First-principles data

Calculations on MnAuZn₆ (space group No. 123) (magnetic moments reversed on every other (110) plane) with GGA-PBEsol yield a magnetization M of 0.00 μB/atom.
With LDA, we obtain for VSn₄S₆Se₄ (space group No. 156) a magnetization M of 0.07 μB/atom.
Calculations on FeSbO4 (space group I41md) with TPSS yield a magnetization M of 0.50 μB/atom.
With AM05, we obtain for UFeGa (space group P-62m) a magnetization M of 0.07 μB/atom.